Simulation summary

| compound | case | theory | remark | result |
|---|---|---|---|---|
| SiH3(NMe2) adsorbed on fluorinated rutile SnO2(110), with 4.7 terminal F and 4.7 bridging F per nm² | coverage 0.78 per nm², intact | rev-vdW-DF2//r2SCAN+rVV10 | not checked against measurements; the gap nearly closes, so it's sensitive to the cell and method; depends on the slab's thickness; at best metastable, as a reacted form is lower in r2SCAN+rVV10 | adsorption energy (negative if bound) -1.19 eV |
| Al(hfac)Cl2 adsorbed on Al/Cu-terminated θ-CuAl2(101) | hfac: hexafluoroacetylacetonate | optB88-vdW//rev-vdW-DF2 | the same calculation in rev-vdW-DF2 missed its lab check; the surface itself rearranges | adsorption energy (negative if bound) -1.92 eV; formation energy (against Al(s), HCl(g), H2O(g), CH4(g), HF(g) and H2(g)) 3.31 eV |
| CH3 adsorbed on Ir(111) precovered with 3.1 acac per nm² | 1.61 nm² cell, acac: acetylacetonate | RPBE//rev-vdW-DF2 | the same calculation in rev-vdW-DF2 missed its lab check on clean surfaces; the layer rearranges into a higher form than its reference, and a lower one may exist; the layer has a lower arrangement that the search missed; the search may have missed a lower arrangement of the layer | adsorption energy (negative if bound) -0.94 eV |
| GaMe3 adsorbed on hydroxylated α-Al2O3(0001), with 5.1 terminal OH and 5.1 bridging OH per nm² | coverage 0.73 per nm², intact | HSE06-D3//r2SCAN+rVV10 | not checked against measurements | adsorption energy (negative if bound) -0.99 eV |
| WF6 adsorbate on a clean TaC(100) substrate | coverage 0.78 per nm², intact | rev-vdW-DF2 | the same calculation in r2SCAN+rVV10 missed its lab check | adsorption energy (negative if bound) -3.01 eV |
| CF/monoclinic HfO2(-111) adsorption system, bare surface | coverage 0.76 per nm², intact | r2SCAN+rVV10 | not checked against measurements; at best metastable, as a reacted form is lower in r2SCAN+rVV10; a bond of the surface opens | adsorption energy (negative if bound) -2.65 eV |
| (CH3)2NNH2 on the (0001) surface of ruthenium precovered with 2.9 PF3 species per nm² | 1.02 nm² cell | r2SCAN+rVV10//rev-vdW-DF2 | the same calculation in rev-vdW-DF2 missed its lab check on clean surfaces | adsorption energy (negative if bound) -2.35 eV; change in adsorption energy from the clean surface (positive if weaker) -0.28 eV |
| Si2H6 adsorbate on a clean In0.5Ga0.5As(110) substrate | coverage 0.69 per nm², intact | ωB97M-V//r2SCAN+rVV10 | the same calculation in r2SCAN+rVV10 missed its lab check; the alloy is an ordered stand-in | adsorption energy (negative if bound) -0.67 eV |
| Hf(CH3)2Cp2 adsorbed on Si-terminated HfSi(210) (axes b < c < a) | - | r2SCAN+rVV10//rev-vdW-DF2 | the same calculation in rev-vdW-DF2 missed its lab check | adsorption energy (negative if bound) -1.40 eV; formation energy (against Hf(s), CH4(g) and H2(g)) 10.80 eV |
| Si0.5Ge0.5(100) with OH on each dimer's Si and H on its Ge, on alternate sides of the row, with adsorbed C2H4 | coverage 0.82 per nm², intact | HSE06-D3//r2SCAN+rVV10 | not checked against measurements; one random arrangement of the alloy; at best metastable, as a reacted form is lower in r2SCAN+rVV10 | adsorption energy (negative if bound) -0.37 eV |
| SF6 adsorbed on GaN(0001), with NH2 on three in four of the top Ga atoms and NH3 on the rest | coverage 0.95 per nm², intact | r2SCAN+rVV10 | not checked against measurements; the slab has an unscreened polarization field | adsorption energy (negative if bound) -0.25 eV |
| RuO4 adsorbed on fluorinated anatase TiO2(101), with 5.2 terminal F and 5.2 bridging F per nm² | coverage 0.86 per nm², intact | rev-vdW-DF2//r2SCAN+rVV10 | not checked against measurements | adsorption energy (negative if bound) -0.22 eV |